Simulation summary

## TiN (Fm-3m), N-ended (111) surface, unreconstructed
RPBE on rescaled PBEsol geometries results
remark: not checked against measurements
work function: 6.82 eV